PBEsol predicts that KS3I (#160) has a formation energy of -0.05 eV/atom.

SevenNet-l3i5 (machine-learned potential) gives Pb2ZrSnO6 (#38) a formation energy of -1.90 eV/atom.

PBEsol gives In2PAs (#160) a formation energy of -0.19 eV/atom.

PBE gives NbNi9Al2 (P4/mmm) a formation energy of -0.41 eV/atom.